Calculated properties

triclinic BeInAlSeS3 (P1); mBEEF; excess enthalpy over a mechanical mixture of I-4 BeInAlSe4 and I-4 BeInAlS4 4.004 meV atom⁻¹